Simulation summary

## MnNi4Sn in C2/m
r²SCAN results
second-order elastic constant C46: -7.3 GPa

## Rb5PtAs2 in #194
r2SCAN+rVV10 results
second-order elastic constant C11: 32.3 GPa
second-order elastic constant C12: 15.7 GPa
second-order elastic constant C13: 6.6 GPa
second-order elastic constant C33: 43.2 GPa
second-order elastic constant C44: 2.2 GPa